| compound | case | functional | remark | result |
|---|---|---|---|---|
| amorphous HfO₂ with 6.7 OH/nm² | reaction O-H* + HfCp(OMe)3 → O-Hf(C5H5)(OMe)2* + MeOH (HfCp(OMe)3 = (cyclopentadienyl)trimethoxohafnium) at a full inhibitor layer of acetic acid (bound by AcOH + OH* → C2H3O2* + H2O; 6.7 per nm²), less one molecule per cell,, at a gas pressure of 10 Pa, in a 1.19 nm² simulation cell | transition-state theory on optB88-vdW//r2SCAN+rVV10 | not checked against measurements; a spectator ligand has slipped on or left its metal; an unconfirmed saddle; one patch of a glass that a learned potential made; other bonds change too; with estimated vibrations | Arrhenius activation energy of the reaction from the adsorbed state (250 °C) 0.62 eV; log10 of the rate constant of the reaction from the adsorbed state in s⁻¹ (250 °C) 1.1; log10 of the reverse rate constant in s⁻¹ (250 °C) 9.8; log10 of the reaction probability per collision (250 °C) -9.0 |
| clean (100)-oriented TiN surface | reaction Mo(cht)(CO)3 → C10H7MoO3* + H* (by C-H scission, on the surface's metal atoms; Mo(cht)(CO)3 = tricarbonyl(cycloheptatriene)molybdenum) at a full inhibitor layer of 3-hexyne (bound by hexyne → C6H9* + ½ H2; 2.8 per nm²), less one molecule per cell,, at a gas pressure of 10 Pa, in a 1.78 nm² simulation cell | transition-state theory on optB88-vdW//r2SCAN+rVV10 | not checked against measurements; from a constrained structure, not a true saddle; its electronic state is in doubt; other bonds change too; with estimated vibrations | Arrhenius activation energy of the reaction from the adsorbed state (250 °C) 1.61 eV; log10 of the rate constant of the reaction from the adsorbed state in s⁻¹ (250 °C) -2.4 |
| clean (110) surface of tungsten | reaction C4H4N* + H2 → pyrrole + H* at a full inhibitor layer of pyrrole (bound by pyrrole → C4H4N* + ½ H2; 4.7 per nm²), at a gas pressure of 10 Pa, in a 1.48 nm² simulation cell | transition-state theory on r2SCAN+rVV10 | this method missed its lab check on layers' densities and losses; a barrierless path may exist; a lower path may exist; the saddle may be that of another motion | Arrhenius activation energy of the reaction from the adsorbed state (250 °C) 1.07 eV; log10 of the prefactor of the reaction from the adsorbed state in s⁻¹ (250 °C) 13.8; log10 of the rate constant of the reaction from the adsorbed state in s⁻¹ (250 °C) 3.5; log10 of the reverse rate constant in s⁻¹ (250 °C) -6.1; log10 of the reaction probability per collision (250 °C) -10.1 |
| clean (111) surface of copper | reaction [C6H6N]* + CoCp(CO)2 → C5H5* + [C6H6N]Co(CO)2 (CoCp(CO)2 = dicarbonyl(cyclopentadienyl)cobalt) at a full inhibitor layer of aniline (bound by aniline → C6H6N* + ½ H2; 5.4 per nm²), less one molecule per cell,, at a gas pressure of 10 Pa, in a 1.48 nm² simulation cell | transition-state theory on rev-vdW-DF2//r2SCAN+rVV10 | not checked against measurements; a higher saddle may lie on the way; a lower path may exist; an inhibitor lifts off the surface, over an unknown barrier; from a constrained structure, not a true saddle; with estimated vibrations | Arrhenius activation energy of the reaction from the adsorbed state (250 °C) 2.67 eV; log10 of the rate constant of the reaction from the adsorbed state in s⁻¹ (250 °C) -13.1; log10 of the reaction probability per collision (250 °C) -27.5 |
| clean (0001) surface of ruthenium | reaction Ru(tmm)(CO)3 → C7H5O3Ru* + H* (by C-H scission; Ru(tmm)(CO)3 = tricarbonyl(trimethylenemethane)ruthenium) at a full inhibitor layer of butyltrihydroxysilane (bound by Si(nBu)(OH)3 → SiC4H11O3* + ½ H2; 5.1 per nm²), at a gas pressure of 10 Pa, in a 1.57 nm² simulation cell | transition-state theory on rev-vdW-DF2//r2SCAN+rVV10 | not checked against measurements; from a constrained structure, not a true saddle; the inhibitors move aside, over an unknown barrier; with estimated vibrations | Arrhenius activation energy of the reaction from the adsorbed state (250 °C) 4.08 eV; log10 of the rate constant of the reaction from the adsorbed state in s⁻¹ (250 °C) -26.9; log10 of the reaction probability per collision (250 °C) -42.4 |
| amorphous SiO₂ with 4.1 OH/nm² | reaction O-H* + MoO2Cl2 → O-MoO2Cl* + HCl at a full inhibitor layer of (dimethylamino)dimethyl(3,3,3-trifluoropropyl)silane (bound by SiMe2(C2H4CF3)(NMe2) + H* → SiC5H10F3* + C2H7N; 2.1 per nm²), less one molecule per cell,, at a gas pressure of 10 Pa, in a 1.45 nm² simulation cell | transition-state theory on optB88-vdW//r2SCAN+rVV10 | not checked against measurements; one patch of a glass that a learned potential made; the slab has a lower form; with estimated vibrations | Arrhenius activation energy of the reaction from the adsorbed state (400 °C) 0.90 eV; log10 of the rate constant of the reaction from the adsorbed state in s⁻¹ (400 °C) 6.5; log10 of the reverse rate constant in s⁻¹ (400 °C) 10.8; log10 of the reaction probability per collision (400 °C) -5.9 |